Calculated properties

Within HSE06, BaMg₃ (space group P6₃/mmc, no. 194) is found to have a density of states N(E) averaged over approximately E_F ± 0.2 eV of 0.845 states/eV per atom.
MnPdGa₂ (space group P4/mmm, no. 123) was studied in HSE06, where its density of states N(E) averaged over approximately E_F ± 0.2 eV equals 0.257 states/eV per atom, its spin polarization near the Fermi level equals 22.52 % and its largest local magnetic moment (spin contribution) equals 3.560 μB.
A (110)-oriented surface of Hf₄NO (space group P2₁/c, no. 14) (thickness t = 9.3 Å) was studied in r2SCAN, where its density of states N(E) averaged over approximately E_F ± 0.2 eV equals 0.650 states/eV per atom.
Within r2SCAN, a (11-20)-oriented surface of RuIrPd (space group P3m1, no. 156) (thickness t = 4.1 Å) is found to have a density of states N(E) averaged over approximately E_F ± 0.2 eV of 1.375 states/eV per atom.
Within r2SCAN+SOC, the (010) surface of NbW3Mo (space group Fmm2) (9.0 Å film) is found to have a density of states N(E) averaged over approximately E_F ± 0.2 eV of 0.741 states/eV per atom.
A (100)-oriented surface of LaZr₂Ga₂ (space group I4/mmm, no. 139) (thickness t = 6.4 Å) was studied in HSE06, where its density of states N(E) averaged over approximately E_F ± 0.2 eV equals 0.859 states/eV per atom.
A (10-11)-oriented surface of BaGa₂Ge₂ (space group P-3m1, no. 164) (thickness t = 10.0 Å) was studied in r2SCAN, where its density of states N(E) averaged over approximately E_F ± 0.2 eV equals 0.102 states/eV per atom.
Ti₃C (space group Immm, no. 71) was studied in PBEsol, where its density of states N(E) averaged over approximately E_F ± 0.2 eV equals 0.938 states/eV per atom and its Fermi-surface average of v_F equals 2.231 10⁵ m/s.
A (110)-oriented surface of Zr₄ZnIn (space group C2/m, no. 12) (thickness t = 14.5 Å) was studied in PBEsol, where its density of states N(E) averaged over approximately E_F ± 0.2 eV equals 0.805 states/eV per atom.
A (11-20)-oriented surface of YScSe₂ (space group R3m, no. 160) (thickness t = 5.7 Å) was studied in HSE06, where its density of states N(E) averaged over approximately E_F ± 0.2 eV equals 0.461 states/eV per atom.
Within optB88-vdW, a (110)-oriented surface of Ti₃Mo (space group Imma, no. 74) (thickness t = 9.0 Å) is found to have a density of states N(E) averaged over approximately E_F ± 0.2 eV of 1.478 states/eV per atom.
A slab model of the (110) surface of InSb (indium(III) antimonide) (~8 Å thick, outermost Sb replaced by As) was studied in WC, where its density of states N(E) averaged over approximately E_F ± 0.2 eV equals 1.024 states/eV per atom.
Within PBEsol, a (100)-oriented surface of TiPdAu₂ (space group Pmmn, no. 59) (thickness t = 9.4 Å) is found to have a density of states N(E) averaged over approximately E_F ± 0.2 eV of 0.762 states/eV per atom.
The (110) surface of HfPdNi (space group I4mm) (9.3 Å film) was studied in HSE06, where its density of states N(E) averaged over approximately E_F ± 0.2 eV equals 0.315 states/eV per atom.
Within r2SCAN+SOC, the (001) surface of Ti3TaMo8 (space group Immm) (14.3 Å film) is found to have a density of states N(E) averaged over approximately E_F ± 0.2 eV of 0.938 states/eV per atom.
Within r2SCAN+SOC, HfPdIn (space group P-62m, no. 189) is found to have a density of states N(E) averaged over approximately E_F ± 0.2 eV of 0.423 states/eV per atom.
A (100)-oriented surface of Mg₃WRh₄ (space group I4/mmm, no. 139) (thickness t = 8.7 Å) was studied in r2SCAN, where its density of states N(E) averaged over approximately E_F ± 0.2 eV equals 0.460 states/eV per atom.
Within N12, CoNi (space group R-3m, no. 166) is found to have a density of states N(E) averaged over approximately E_F ± 0.2 eV of 1.190 states/eV per atom, a Fermi-surface average of v_F of 2.817 10⁵ m/s, a spin polarization near the Fermi level of -74.62 % and a largest local magnetic moment (spin contribution) of 1.580 μB. As measured, CoNi (Fm-3m) has an ordered moment of 1.8 μB (for Co, neutron diffraction).
Within OFR2, a (001)-oriented surface of Ba₂MoO₄ (space group I4/mmm, no. 139) (thickness t = 13.5 Å) is found to have a density of states N(E) averaged over approximately E_F ± 0.2 eV of 0.494 states/eV per atom.
A (110)-oriented surface of Ag₄CuIn (space group P4/mmm, no. 123) (thickness t = 6.3 Å) was studied in optPBE-vdW (remark: doubtful), where its density of states N(E) averaged over approximately E_F ± 0.2 eV equals 0.502 states/eV per atom.
A (001)-oriented surface of NbW₆Mo₅ (space group Immm, no. 71) (thickness t = 6.7 Å) was studied in PBEsol, where its density of states N(E) averaged over approximately E_F ± 0.2 eV equals 0.960 states/eV per atom.
The (111) surface of Cu2P (space group Fm-3m) (9.4 Å film) was studied in PBEsol, where its density of states N(E) averaged over approximately E_F ± 0.2 eV equals 0.535 states/eV per atom.
A (100)-oriented surface of Fe₄Co₃Pd (space group I4/mmm, no. 139) (thickness t = 9.6 Å) was studied in PBEsol, where its density of states N(E) averaged over approximately E_F ± 0.2 eV equals 0.890 states/eV per atom, its spin polarization near the Fermi level equals -66.33 % and its largest local magnetic moment (spin contribution) equals 2.978 μB.
A (001)-oriented surface of TiTaSn (space group I4/mmm, no. 139) (thickness t = 7.3 Å) was studied in PBEsol, where its density of states N(E) averaged over approximately E_F ± 0.2 eV equals 0.735 states/eV per atom.
The (11-20) surface of RhCu2Al3 (space group P-3m1) (4.2 Å film) was studied in HISS (remark: doubtful), where its density of states N(E) averaged over approximately E_F ± 0.2 eV equals 0.291 states/eV per atom.
A (110)-oriented surface of PuBi (plutonium monobismuthide) (space group Fm-3m, no. 225) (thickness t = 8.9 Å) was studied in PBEsol (remark: not the ground state), where its density of states N(E) averaged over approximately E_F ± 0.2 eV equals 5.615 states/eV per atom, its spin polarization near the Fermi level equals 92.12 % and its largest local magnetic moment (spin contribution) equals 5.153 μB.
Within r2SCAN, the (10-10) surface of Pt2In3 (space group P-3m1) (7.9 Å film) is found to have a density of states N(E) averaged over approximately E_F ± 0.2 eV of 0.305 states/eV per atom.
BaPd₂Ga (space group R-3m, no. 166) was studied in HSE06, where its density of states N(E) averaged over approximately E_F ± 0.2 eV equals 0.415 states/eV per atom and its Fermi-surface average of v_F equals 6.093 10⁵ m/s.
Within HSE06, Ag₄TeSe₅ (space group I4/m, no. 87) is found to have a density of states N(E) averaged over approximately E_F ± 0.2 eV of 0.446 states/eV per atom.
A (10-11) film of Y4Rh2Au (about 12 Å thick (on the ordered crystal's own axes)) was studied in PBEsol, where its density of states N(E) averaged over approximately E_F ± 0.2 eV equals 0.776 states/eV per atom.
Within r2SCAN, a (100)-oriented surface of Y₂RhNiAl (space group Imm2, no. 44) (thickness t = 6.2 Å) is found to have a density of states N(E) averaged over approximately E_F ± 0.2 eV of 0.645 states/eV per atom.
Within r2SCAN+D3(BJ)-ATM, the (100) surface of Ti2VGe2 (space group P4/mbm) (6.5 Å film) is found to have a density of states N(E) averaged over approximately E_F ± 0.2 eV of 0.524 states/eV per atom, a spin polarization near the Fermi level of -35.95 % and a largest local magnetic moment (spin contribution) of 2.225 μB.